compound  symmetry  method  lowest zone-center optical phonon frequency (negative if imaginary) [cm^-1]
Cr$_{5}$Ir  P4/mmm, tetragonal  PET-OMat-S (machine-learned potential)  98.53